{"compound": "lithium strontium phosphide (LiSrP)", "space_group": "#194", "method": "G₀W₀@r2SCAN", "theoretical excess of the least direct gap over the band gap by G0W0, before the exciton [eV]": 0.06}